First-principles data

r2SCAN gives AlY3Mg2 [P-3m1] a mass density of 3.644 g/cm^3, an average nearest-neighbor distance of 3.208 angstrom, a unit cell dimension a of 5.276 angstrom, a cell parameter along the c axis of 6.471 angstrom and a ⟨d⟩ from the Al site to its 8 NNs of 3.218 angstrom.
r²SCAN+D3(BJ) predicts that ordered In0.25Ga0.25Al0.5P [Cm] (-4.5% equibiaxial strain in (001)) has a calculated minimum direct energy gap of 1.734 eV.